{"compound": "cubic RbNa2BiTe3", "space_group": "P213", "system": "interstitial H atom", "method": "r2SCAN+rVV10, against HSE06's band edges", "defect's donor level, below the conduction-band bottom [eV]": 0.94, "defect's acceptor level, above the valence-band top [eV]": 1.29, "defect's deepest level, from the nearer band edge [eV]": 0.94}
{"compound": "trigonal barium metaniobate (BaNb2O6)", "space_group": "P-31m", "method": "G0W0 with the Bethe-Salpeter equation (from r2SCAN)", "energy of the lowest direct exciton by G0W0 and the Bethe-Salpeter equation [eV]": 4.66, "calculated binding energy of the exciton that the optical gap counts [eV]": 0.98}
{"compound": "Ti3W2Pt2C4", "space_group": "R-3m", "method": "r²SCAN", "density [g/cm³]": 12.28, "energy above competing phases [meV/atom]": 68, "cohesive energy [eV/atom]": 7.17, "states at Fermi level [per eV per atom]": 0.35}
{"compound": "orthorhombic Y2ScO4", "space_group": "Cmc21", "method": "r²SCAN", "formation energy [eV per atom]": -3.59}
{"compound": "cubic ordered Ba0.5Ca0.5Te", "space_group": "Fd-3m", "method": "r2SCAN+rVV10", "volume [Å³ per atom]": 37.3}
{"compound": "hexagonal Y2Ni17", "experiment": "saturation moment per atom 0.26 μB", "method": "r²SCAN", "magnetic moment [μB per atom]": 0.48}
{"compound": "trigonal Sc5Hg2B8", "space_group": "P-3m1", "method": "r²SCAN", "mean surface energy of the equilibrium shape [J/m²]": 1.34, "share of the equilibrium shape on its main form of face [%]": 55, "flatness of the equilibrium shape": 2.58, "elongation of the equilibrium shape": 1, "sphericity of the equilibrium shape": 0.79, "formation energy of a 5 nm particle [eV per atom]": -0.608}
{"compound": "triclinic Zr5Sn4O15", "space_group": "P-1", "method": "HSE", "calculated band gap [eV]": 1.44}